crystal  space group  system  theory  total spin moment per cell [Bohr magnetons]  maximum site-projected spin moment [Bohr magnetons]
Ba3SiO5  I4/mcm, tetragonal  silicon-site iridium (Ir_Si), sublattice concentration 1/4  r2SCAN+D3(BJ)-ATM  1  0.410